HISS gives a regular C-C bond near the interface of SiO2 on the polar faces of 4H-SiC (model 4) (1.1 Å into the 4H-SiC from interface 1, the Si face, (0001), of 4H-SiC against SiO2) (remark: one site in one model; one charge is only metastable; the same calculation in HSE06 missed its lab check) an ε(0/-1) − E_VBM, 4H-SiC of 4.67 eV, an ε(0/-2) − E_VBM, 4H-SiC of 4.44 eV and an ε(-1/-2) − E_VBM, 4H-SiC of 4.20 eV.
DFT (r2SCAN) predicts that an N-decorated O vacancy near the interface of Al2O3 with 4H-SiC(0001) (0.8 Å into the amorphous Al2O3 from interface 1, the Si face, (0001), of 4H-SiC against Al2O3) (remark: one site in one model; one charge is only metastable; the same calculation in HSE06 missed its lab check) has an ε(+1/0) − E_VBM, 4H-SiC of -1.12 eV.